{"formula": "rhodochrosite (MnCO3)", "case": "under +1.5% shear between [0001] and [11-20]", "xc": "GGA-PBE", "remark": "not the ground state", "maximum local spin moment [Bohr magnetons]": 4.230, "ΔE vs. the undeformed cell [meV atom⁻¹]": 0.263, "shearing stress (τ) [GPa]": 0.534, "experiment": "unstrained MnCO3 (calcite, R-3c): ordered moment 5 μB (for Mn)"}